formula; space group; system; functional; remark; result; expt.
Hg2Zn6S5Se3; R3m; As substituting for Se (site 1 of 3), 1 in 9; PBEsol0; doubtful; "net spin moment of the cell 0.000 μB; largest spin moment on one atom 0.060 μB"; -
tetragonal PdSc2Mg2; I4/mmm, #139; -; rMS-RPBEl; doubtful: the average over energy may be far from the value at the Fermi level itself, and can even change the other way; density of states within about 0.4 eV of the Fermi level 0.704 states/eV per atom; -
rhombohedral Mo2W2Ta; R-3m, #166; (10-11)-oriented surface, 11.2 Å film; HISS; -; computed band gap 0.00 eV; -
orthorhombic ScB2C; Pmma, #51; phosphorus atom occupying a carbon lattice site, 1 in 8; r²SCAN; -; density of states within about 0.4 eV of the Fermi level 0.221 states/eV per atom; -
MnPdAu4Ni6; Pmm2; -; MACE-MPA-0 (machine-learned potential); -; bulk modulus 155 GPa; -
orthorhombic tungstic oxide; Pbcn, #60; hafnium atom occupying a tungsten lattice site, 1 in 8; optB88-vdW; doubtful: the moment doesn't fit the electron count, so bands are partly filled on this k-mesh; "computed widest gap near the Fermi level 1.702 eV; computed gap between filled and empty levels 0.000 eV"; WO3 (P21/c): band gap = 2.8 eV (n-type)
NaO; Cmce; (110) surface, 6.4 Å film; HSE06; -; electron affinity 0.98 eV; -
monoclinic ordered Zr0.5Ti0.5SnS4; P2/m, #10; tellurium atom occupying a sulfur lattice site (next to 2 Sn and 1 Zr), 1 in 16; r2SCAN+SOC; -; density of states within about 0.4 eV of the Fermi level 0.168 states/eV per atom; -
LaPtSbO6; P312; (11-20) surface, 7.9 Å film; PBEsol; -; surface energy 1.49 J/m2; -
cubic PtSbS; P2_13, #198; -; optB88-vdW; -; density of states within about 0.4 eV of the Fermi level 0.423 states/eV per atom; -
CoPtCu; P4mm; (110) surface, 5.7 Å film; HSE06; doubtful: it includes the strain energy of another functional's geometry; surface energy 1.63 J/m2; -
rhombohedral Nb2Ta3Hf2C7; R-3m, #166; manganese atom occupying a niobium lattice site, 25% Mn; r²SCAN; -; "lattice constant a 3.183 Å; lattice constant c 54.21 Å; mean distance from the doped site to its 6 nearest neighbours 2.140 Å; change in volume per atom -1.565 %"; -
tetragonal CoTa4Si; I422, #97; (100)-oriented surface, 6.1 Å film; HISS+SOC; -; work function 3.43 eV; -
tetragonal PtRhScY; P4mm, #99; (110)-oriented surface, 11.7 Å film; PBEsol; -; computed band gap 0.00 eV; -
monoclinic Mo2Nb2CN3; P2/m, #10; -; r²SCAN; -; density of states within about 0.4 eV of the Fermi level 0.259 states/eV per atom; -
tetragonal AlZn4Ca2Ge3; P-4m2, #115; cadmium atom occupying a zinc lattice site (site 3 of 3), 1 in 16; MACE-MPA-0 (machine-learned potential); -; substitution energy 0.49 eV; -
orthorhombic CuRuO4; Pnc2, #30; tin atom occupying a ruthenium lattice site, 1 in 4; r²SCAN; doubtful: a missing or small moment may come from starting with too little spin, or none; density of states within about 0.4 eV of the Fermi level 0.554 states/eV per atom; -
La2Y3ScTe6; P-1; -; HSE06; -; density of states within about 0.4 eV of the Fermi level 0.553 states/eV per atom; -
orthorhombic Mo14NbTi; Cmmm, #65; -; r²SCAN; -; density of states within about 0.4 eV of the Fermi level 0.527 states/eV per atom; -
triclinic ordered Hf0.5Zr1.5Fe2Cu; P1, #1; -; HSE06; doubtful: it includes the strain energy of another functional's geometry; energy of formation 0.49 eV/atom; -
tetragonal Cu2PtCo; P4mm, #99; (110)-oriented surface, 7.5 Å film; MACE-MPA-0 (machine-learned potential); -; surface energy 1.69 J/m2; -
ThCr2Si2-type LaCo2Si2; I4/mmm; neutral Co-on-Si antisite, 25-atom cell, from the pure elements; r²SCAN; -; defect formation energy 2.60 eV; -
TaSiP; -; slab cut parallel to the (100) plane, about 8 Å thick (on the ordered crystal's own axes); LDA; -; density of states within about 0.2 eV of the Fermi level 0.444 states/eV per atom; -
tetragonal NiZrSi; P4/nmm, #129; (001)-oriented surface, 12.7 Å film; PBEsol; -; work function 3.06 eV; -